HISS + transition-state theory with r2SCAN prefactors predicts that hydrogen interstitial (H_i) in amorphous In-Sn oxide with In:Sn = 5:1 (155-atom sample no. 1) (remark: a learned potential made the glass; the activation energy is too high, to judge by measurements on In-Ga-Zn oxides) has a lg(D / cm² s⁻¹) at 100 °C for q = +1 of -21.6, a lg(D / cm² s⁻¹) at 200 °C for q = +1 of -17.4, a lg(D / cm² s⁻¹) at 300 °C for q = +1 of -14.7 and a lg(D / cm² s⁻¹) at 400 °C for q = +1 of -12.7. HISS + transition-state theory with r2SCAN prefactors predicts that hydrogen interstitial (H_i) in amorphous Ga2O3 (180-atom sample no. 3) (remark: a learned potential made the glass; the activation energy is too high, to judge by measurements) has a lg(D / cm² s⁻¹) at 100 °C for q = +1 of -16.6, a lg(D / cm² s⁻¹) at 200 °C for q = +1 of -13.5, a lg(D / cm² s⁻¹) at 300 °C for q = +1 of -11.5 and a lg(D / cm² s⁻¹) at 400 °C for q = +1 of -10.1. HSE06 (relaxed in HSE06) + transition-state theory with r2SCAN prefactors gives O vacancy in low-density a-InGaZnO4 (density 5.24 g/cm³) (168-atom sample no. 2) (remark: a learned potential made the glass; not checked against measurements) a log10 of the effective defect diffusivity in cm²/s at 100 °C, Fermi level at the conduction band minimum, including trapping at charge 0 of -25.7, a log10 of the effective defect diffusivity in cm²/s at 200 °C, Fermi level at the conduction band minimum, including trapping at charge 0 of -20.6 and a log10 of the effective defect diffusivity in cm²/s at 300 °C, Fermi level at the conduction band minimum, including trapping at charge 0 of -17.3. r2SCAN + transition-state theory predicts that amorphous indium gallium zinc oxide (In:Ga:Zn = 4:1:1 in atomic ratio) with interstitial hydrogen (mean over samples) (remark: a learned potential made the glass; the activation energy is too high, to judge by measurements) has a lg(D / cm² s⁻¹) at 100 °C for q = +1 of -17.8, a lg(D / cm² s⁻¹) at 200 °C for q = +1 of -14.4, a lg(D / cm² s⁻¹) at 300 °C for q = +1 of -12.2 and a lg(D / cm² s⁻¹) at 400 °C for q = +1 of -10.6. HSE06 (relaxed in HSE06) + transition-state theory with r2SCAN prefactors gives hydrogen interstitial (H_i) in amorphous SnO2 (156-atom sample no. 1) (remark: a learned potential made the glass; the activation energy is too high, to judge by measurements on In-Ga-Zn oxides) a lg(D / cm² s⁻¹) at 100 °C for q = +1 of -18.9, a lg(D / cm² s⁻¹) at 200 °C for q = +1 of -15.2, a lg(D / cm² s⁻¹) at 300 °C for q = +1 of -12.8 and a lg(D / cm² s⁻¹) at 400 °C for q = +1 of -11.1. HSE06 (relaxed in HSE06) + transition-state theory with r2SCAN prefactors gives hydrogen interstitial (H_i) in amorphous Ga-Zn oxide with Ga:Zn = 2:1 (168-atom sample no. 8) (remark: a learned potential made the glass; the activation energy is too high, to judge by measurements) a lg(D / cm² s⁻¹) at 100 °C for q = +1 of -17.4, a lg(D / cm² s⁻¹) at 200 °C for q = +1 of -14.0, a lg(D / cm² s⁻¹) at 300 °C for q = +1 of -11.8 and a lg(D / cm² s⁻¹) at 400 °C for q = +1 of -10.2. HSE06 (relaxed in HSE06) + transition-state theory with r2SCAN prefactors predicts that O vacancy in amorphous In–Zn–O with a cation ratio In:Zn of 5:1 (174-atom sample no. 7) (remark: a learned potential made the glass; not checked against measurements; corrected for the glass's own relaxation) has a lg(D / cm² s⁻¹) at 100 °C for q = +2 of -13.2 and a lg(D / cm² s⁻¹) at 200 °C for q = +2 of -10.7. HSE06 (relaxed in HSE06) + transition-state theory with r2SCAN prefactors gives hydrogen interstitial (H_i) in amorphous In-Ga oxide with In:Ga = 1:1 (180-atom sample no. 7) (remark: a learned potential made the glass; the activation energy is too high, to judge by measurements) a lg(D / cm² s⁻¹) at 100 °C for q = +1 of -22.5 and a lg(D / cm² s⁻¹) at 200 °C for q = +1 of -17.9.